Computed values

With transition-state theory on rev-vdW-DF2//r²SCAN+rVV10, we obtain for tetrakis(dimethylamido)hafnium adsorbed on a full inhibitor layer of (dimethylamino)dimethyl(3,3,3-trifluoropropyl)silane (bound by SiMe2(C2H4CF3)(NMe2) + H* → SiC5H10F3* + C2H7N; 1.7 per nm²) on amorphous HfO2 with 6.7 OH/nm² (surface cell area 1.19 nm², p = 10 Pa) (remark: not checked against measurements; one patch of a glass that a learned potential made; with estimated vibrations) a log10(θ) at adsorption-desorption equilibrium for the intact molecule, 250 °C, reactions ignored of -9.8.
Calculations on MoCl5 adsorbed on a full inhibitor layer of 1-octanethiol (bound by OctSH → C8H17S* + ½ H2; 6.1 per nm²), less one molecule per cell, on bare W(110) surface (surface cell area 1.48 nm², p = 10 Pa) with transition-state theory on rev-vdW-DF2//r²SCAN+rVV10 (remark: not checked against measurements; it binds more strongly between the inhibitors; the adsorbed precursor is ionized, so this holds only at about one per cell; with estimated vibrations) yield a log10(θ) at adsorption-desorption equilibrium for the intact molecule, 400 °C, reactions ignored of -6.5.
With transition-state theory on rev-vdW-DF2//r²SCAN+rVV10, we obtain for (cyclopentadienyl)trimethoxohafnium adsorbed on a full inhibitor layer of aniline (bound by aniline → C6H6N* + ½ H2; 5.4 per nm²), less one molecule per cell, on bare Cu(111) surface (surface cell area 1.48 nm², p = 10 Pa) (remark: not checked against measurements; with estimated vibrations) a log10(θ) at adsorption-desorption equilibrium for the intact molecule, 250 °C, reactions ignored of -10.5.
With transition-state theory on r²SCAN+rVV10, we obtain for bis(cyclopentadienyl)ruthenium adsorbed on bare Co(0001) surface (surface cell area 0.84 nm², p = 10 Pa) (remark: crowded by its periodic images; the adsorbed molecule has a nearly broken bond) a log10(θ) at adsorption-desorption equilibrium for the intact molecule, 250 °C, reactions ignored of 0.0.
Calculations on H2 adsorbed on amorphous WO3 with 4.1 OH per nm² (a model of tungsten's native oxide), carrying the product of O-H* + Ru(C6H6)(chd) → O-Ru(C6H6)(chd·H)* (surface cell area 1.46 nm², p = 10 Pa) with transition-state theory on rev-vdW-DF2//r²SCAN+rVV10 (remark: not checked against measurements; one patch of a glass that a learned potential made) yield a log10(θ) at adsorption-desorption equilibrium for the intact molecule, 250 °C, reactions ignored of -6.9.
With transition-state theory on r²SCAN+rVV10, we obtain for MoO2Cl2 adsorbed on a full inhibitor layer of benzoic acid (bound by PhCOOH → C7H5O2* + ½ H2; 2.0 per nm²), less one molecule per cell, on bare Mo(110) surface (surface cell area 1.54 nm², p = 10 Pa) (remark: not checked against measurements; with estimated vibrations) a log10(θ) at adsorption-desorption equilibrium for the intact molecule, 400 °C, reactions ignored of 0.0.
With transition-state theory on HSE06-D3(BJ)//r²SCAN+rVV10, we obtain for tetrakis(dimethylamido)hafnium adsorbed on a full inhibitor layer of 1,2-ethanedithiol (bound by ethanedithiol + NH2* → C2H5S2* + NH3; 3.4 per nm²), less one molecule per cell, on amorphous Si3N4 with 4.3 NH2 and 4.3 NH per nm² (1.16 nm² cell, gas at 10 Pa) (remark: not checked against measurements; one patch of a glass that a learned potential made; the reference layer relaxed to a lower form; the slab has a lower form; with estimated vibrations) a log10(θ) at adsorption-desorption equilibrium for the intact molecule, 250 °C, reactions ignored of -7.1.
Calculations on bis(cyclopentadienyl)ruthenium adsorbed on Si(100)-(2×1) surface with one OH and one H per dimer and all OH groups aligned on one side of the row (surface cell area 1.18 nm², p = 10 Pa) with transition-state theory on HSE06-D3(BJ)//r²SCAN+rVV10 (remark: not checked against measurements) yield a log10(θ) at adsorption-desorption equilibrium for the intact molecule, 250 °C, reactions ignored of -5.1.